Y2PtAg [#225] by HSE06 => elastic tensor component C44 32.75 GPa, Poisson's ratio (Hill) 0.336, polycrystalline longitudinal elastic wave velocity v_l 3.911 km s⁻¹, transverse acoustic velocity v_T in polycrystalline form 1.945 km s⁻¹, Debye temperature derived from elastic moduli 230.6 K
PdRhIn2 [#225] by LDA => elastic tensor component C44 77.21 GPa, Poisson's ratio (Hill) 0.421